First-principles data

LDA run on Cu4ScP2 [P42/mnm] (remark: doubtful: it includes the strain energy of another functional's geometry) finished: formation energy = -0.52 eV atom⁻¹
r²SCAN+rVV10 run on SeO2Cl2 [Fdd2] (remark: doubtful: it includes the strain energy of another functional's geometry) finished: formation energy = -0.39 eV atom⁻¹
BEEF-vdW run on Pb2CdSnTe4 [R-3m] finished: formation energy = -0.36 eV atom⁻¹
PBEsol run on NiAg2Sr2O2Se2 [I4/mmm] finished: formation energy = -1.30 eV atom⁻¹
r²SCAN+rVV10 run on ordered In0.25Ga0.75As0.25P0.25Sb0.5 [I212121] (remark: doubtful: it includes the strain energy of another functional's geometry) finished: formation energy = -0.27 eV atom⁻¹
r²SCAN+D3(BJ)-ATM run on CO2 [P42/mnm], started as P41212 finished: formation energy = -1.40 eV atom⁻¹
vdW-DF2 run on RhPbBaGe2 [I4mm] finished: formation energy = -0.43 eV atom⁻¹
PBEsol run on Zr2LaNaO6 [Pmn21] finished: formation energy = -3.27 eV atom⁻¹
LDA run on Cu3Fe [I4/mmm] (remark: doubtful: it includes the strain energy of another functional's geometry) finished: formation energy = 0.21 eV atom⁻¹
PBEsol run on ordered YSc0.5Al0.5N2 [I-4m2] finished: formation energy = -1.60 eV atom⁻¹
LDA run on MnNi2Al5 [I4/mmm] (remark: doubtful: it includes the strain energy of another functional's geometry) finished: formation energy = -0.41 eV atom⁻¹
r2SCAN run on Cd2Li2TlRbTe4 [C222] finished: formation energy = -0.86 eV atom⁻¹
LDA run on In2O2Te [I4/mmm] (remark: doubtful: it includes the strain energy of another functional's geometry) finished: formation energy = -1.09 eV atom⁻¹
PET-OMat-S (machine-learned potential) run on NiMoNb2 [Fm-3m] finished: formation energy = -0.01 eV atom⁻¹
r²SCAN+D3(BJ) run on W3VSe8 [Imm2] finished: formation energy = -0.65 eV atom⁻¹
PET-OMat-S+D3(BJ) (machine-learned potential) run on Au2SiSe3 [Cc] finished: formation energy = -0.12 eV atom⁻¹
LAK run on ordered AlP0.8As0.2 [R-3m] (remark: doubtful: it includes the strain energy of another functional's geometry) finished: formation energy = -0.23 eV atom⁻¹
optB88-vdW run on MnIrCoSn [F-43m] finished: formation energy = -0.11 eV atom⁻¹
LDA run on In4HgP4S [R3m] (remark: doubtful: it includes the strain energy of another functional's geometry) finished: formation energy = -0.23 eV atom⁻¹
r2SCAN run on In2VCl5Br [I4mm] finished: formation energy = -1.20 eV atom⁻¹
r2SCAN run on ordered Mg0.5Cd0.5InCl3 [R3] finished: formation energy = -1.41 eV atom⁻¹
PBEsol run on BiInRb2I6 [Fm-3m] finished: formation energy = -1.04 eV atom⁻¹
r2SCAN run on Na4ZnSb2 [R-3m] finished: formation energy = -0.48 eV atom⁻¹
MS-B86bl run on Sn4PdPtBa2 [Amm2] (remark: doubtful: it includes the strain energy of another functional's geometry) finished: formation energy = -0.78 eV atom⁻¹
HSE06 run on ordered Ba0.5Sr0.5SO4 [P-3m1] finished: formation energy = -2.38 eV atom⁻¹
PBEsol run on Al6NiCo5 [Cmmm] finished: formation energy = -0.63 eV atom⁻¹
AM05 run on Zr2TiC2 [Immm] (remark: doubtful: it includes the strain energy of another functional's geometry) finished: formation energy = -0.70 eV atom⁻¹
SCAN run on PbCdAu2S4 [Pmn21] (remark: doubtful: it includes the strain energy of another functional's geometry) finished: formation energy = -0.25 eV atom⁻¹
WC run on In3Au4Mn [I4/mmm] (remark: doubtful: it includes the strain energy of another functional's geometry) finished: formation energy = -0.09 eV atom⁻¹
PBEsol run on AlTi2BaO6 [Cm] finished: formation energy = -2.95 eV atom⁻¹
LDA run on NiSi2P3 [Cm] finished: formation energy = -0.27 eV atom⁻¹
HSE06 run on CaMg5AlGa [C2/c] finished: formation energy = -0.12 eV atom⁻¹